r2SCAN on HSE06 geometries run on alpha-quartz O₂Si, interstitial copper atom next to an aluminum dopant on a silicon site, charge +1, spin 1/2, about C1 symmetry, nucleus: Cu with 3 O at 1.86 to 1.99 Å, part of the defect and with the most spin (remark: not checked against measurements) finished: quadrupole coupling eQVzz/h of ⁶³Cu = 61.7 MHz